First-principles data

crystal	case	functional	remark	0 K dissociation energy [eV]
gas-phase dissociation ScCl2(NEt2)⁻ → ScCl(NEt2)⁻ (rearranged) + Cl	-	ωB97M-V//ωB97X-D3(BJ)	not checked against measurements	5.58
gas-phase dissociation CrO2(OH)(OiPr)⁺ → CrO2(OiPr)⁺ (rearranged) + OH	-	ωB97M-V//ωB97X-D3(BJ)	not checked against measurements; the double hybrid and the other functionals disagree; the ion is at best metastable	1.56
gas-phase dissociation CoCp(PMe3)⁻ → Co(PMe3) + Cp⁻	-	ωB97M-V//ωB97X-D3(BJ)	not checked against measurements; a ground state's spin is unsure; spin-contaminated; more diffuse functions might bind the anion more; the ion is at best metastable; a dipole-bound anion wouldn't show in this basis	1.91
gas-phase dissociation Mn(OH)(Me-amd)⁺ → Mn(OH)⁺ + Me-amd	Me-amd: N,N'-dimethylacetamidinato	ωB97M-V//ωB97X-D3(BJ)	not checked against measurements	3.99
gas-phase dissociation SiF(NMe2)2⁺ → SiF(NMe2) + NMe2⁺ (rearranged)	-	ωB97M-V//ωB97X-D3(BJ)	not checked against measurements	1.74
gas-phase dissociation Hf(NMe2)(OMe)⁺ → Hf(OMe) + NMe2⁺ (rearranged)	-	ωB97M-V//ωB97X-D3(BJ)	not checked against measurements	3.55
gas-phase dissociation MgCp(vinyl)⁻ → MgCp + C2H3⁻	-	ωB97M-V//ωB97X-D3(BJ)	not checked against measurements; the ion is at best metastable	2.35
gas-phase dissociation SiH2(NMe2)⁺ → SiH2 + NMe2⁺ (rearranged)	-	ωB97M-V//ωB97X-D3(BJ)	not checked against measurements	2.42
the gas-phase dissociation As(iPr)3⁺ → As(iPr)2 + iPr⁺	-	ωB97M-V//ωB97X-D3(BJ)	not checked against measurements	2.30
the gas-phase dissociation TiH(iPr)3⁻ → TiH(iPr)2⁻ (rearranged) + iPr	-	ωB97M-V//ωB97X-D3(BJ)	not checked against measurements	2.62
gas-phase dissociation Co(CO)2(NO)(SMe2)⁺ → Co(CO)(NO)(SMe2)⁺ + CO	-	ωB97M-V//ωB97X-D3(BJ)	not checked against measurements; far from the other functionals; spin-contaminated	0.87
gas-phase dissociation Pd(MeCp)(allyl)⁺ → Pd(allyl) + MeCp⁺	-	ωB97M-V//ωB97X-D3(BJ)	not checked against measurements; a ground state's spin is unsure	4.29
gas-phase dissociation Cu(acac)(py)⁺ → Cu(acac)⁺ + pyridine	acac: acetylacetonato, py: pyridine	ωB97M-V//ωB97X-D3(BJ)	not checked against measurements; the double hybrid and the other functionals disagree	2.72
gas-phase dissociation Me2S⁺ → SMe⁺ (rearranged) + CH3	parent molecule: dimethyl sulfide	ωB97M-V//ωB97X-D3(BJ)	not checked against measurements	2.40
gas-phase dissociation YCl2(OSiMe3)⁺ → YCl2 + OSiMe3⁺ (rearranged)	-	ωB97M-V//ωB97X-D3(BJ)	not checked against measurements	2.60
the gas-phase dissociation Mg(OH)(Me-amd)⁺ → Mg(Me-amd)⁺ + OH	Me-amd: N,N'-dimethylacetamidinato	ωB97M-V//ωB97X-D3(BJ)	not checked against measurements	3.06
gas-phase dissociation NbCl4(OSiMe3)⁻ → NbCl4 + OSiMe3⁻	-	ωB97M-V//ωB97X-D3(BJ)	not checked against measurements	4.08
gas-phase dissociation SiCl2(PMe3)⁻ (in loosely held pieces) → SiCl(PMe3) + Cl⁻	-	ωB97M-V//ωB97X-D3(BJ)	not checked against measurements	1.11
gas-phase dissociation Cu(dmae)2⁺ → Cu(dmae) + dmae⁺ (rearranged)	dmae: 2-dimethylaminoethoxo	ωB97M-V//ωB97X-D3(BJ)	not checked against measurements	1.55
the gas-phase dissociation Pd(NH2)(acac)⁺ → Pd(acac) + NH2⁺	acac: acetylacetonato	ωB97M-V//ωB97X-D3(BJ)	not checked against measurements	5.63
the gas-phase dissociation W(NtBu)2(NMe2)⁺ → W(NtBu)2 + NMe2⁺ (rearranged)	-	ωB97M-V//ωB97X-D3(BJ)	not checked against measurements; spin-contaminated	3.03
gas-phase dissociation Hf(MeCp)(NMe2)3⁺ → Hf(MeCp)(NMe2)2 + NMe2⁺ (rearranged)	-	ωB97M-V//ωB97X-D3(BJ)	not checked against measurements	2.97
dissociation of Cr(C₂H₄)(CO)₄⁺ into Cr(C₂H₄)(CO)₃⁺ and CO in the gas phase	-	ωB97M-V//ωB97X-D3(BJ)	not checked against measurements; far from the other functionals; the double hybrid and the other functionals disagree; a ground state's spin is unsure	0.43
gas-phase dissociation Cr(C2Me2)(CO)4⁻ → Cr(CO)4⁻ + MeC≡CMe	C2Me2: 2-butyne	ωB97M-V//ωB97X-D3(BJ)	not checked against measurements	1.29